Simulation summary

orthorhombic Y3Ge5(021) surface
functional: r²SCAN
surface energy: 0.93 J/m2

tetragonal Y3Ge6N11(110) surface in #100
functional: r²SCAN
surface energy: 1.83 J/m2

cubic Sc2Ir6B(311) surface in #225
functional: PBEsol
surface energy: 3.01 J/m2

orthorhombic GdTiO3(101) surface in #62
functional: r²SCAN+rVV10
surface energy: 1.73 J/m2

trigonal K2Sr2Si2O7(10-12) surface in #162
functional: r²SCAN
surface energy: 0.91 J/m2

hexagonal Cu3In(0001) surface in #194
functional: r²SCAN
surface energy: 1.18 J/m2

rhombohedral ScFeCo2(10-14) surface in #166
functional: r²SCAN
surface energy: 2.25 J/m2

tetragonal ZrTa2N(001) surface in #129
functional: r²SCAN
surface energy: 1.90 J/m2

hexagonal CaCu2Al3(30-31) surface in #191
functional: r²SCAN
surface energy: 1.29 J/m2

trigonal MnAs2O6(10-12) surface in #162
functional: r²SCAN+U
surface energy: 0.90 J/m2

cubic SnS2 (tin disulfide) in #227, (210)-oriented surface
functional: r²SCAN
surface energy: 0.37 J/m2

orthorhombic La2Cu2Al(001) surface in #71
functional: r²SCAN
surface energy: 0.94 J/m2